DFT results

SOGGA predicts that a neutral Sc-on-Rh antisite in Sc3RhGa2 (space group P4/mmm) (24-atom cell, from the pure elements) (remark: doubtful: it includes the strain energy of another functional's geometry) has a formation energy of 2.57 eV.
Experiment gives Sn (β (white, tetragonal), I41/amd) a density of 7.298 g/cm³. PBEsol gives Sn (space group Pa3̄, #205) a lattice constant a of 5.993 Å, a density of 7.325 g/cm³, a mean distance to the nearest neighbour of 3.095 Å and a shortest distance between two atoms of 3.095 Å.
HSE06 gives Cu₂FeNiZr₈ (space group P422, #89) a theoretical band gap of 0.00 eV.
HSE06 predicts that a (110) film of Sr2Cu (about 8 Å thick, with Au for the outermost Cu) has a density of states within about 0.2 eV of the Fermi level of 0.847 states/eV per atom.